DFT results

| Compound | System | Theory | Remark | Diagonal component of the surface stress tensor along the 4.75 Å cell edge (tension positive) [N/m] | τ⊥ (surface stress normal to the 4.75 Å cell edge, tension positive) [N/m] | Magnitude of the surface shear stress along the 4.75 Å cell edge [N/m] |
|---|---|---|---|---|---|---|
| free-standing rutile (P42/mnm) SnO2(001) slab with 8 cation layers | pristine surface | r²SCAN+rVV10 | not checked against measurements | 2.65 | 2.65 | 0.00 |